Calculated properties

Calculations on the (100) face of ZnCd2O3 in Imm2 (ZnCd2O3-terminated, with ZnCd2O3 beneath, from the bulk band edges) with HSE06 yield an electron affinity of 5.21 eV.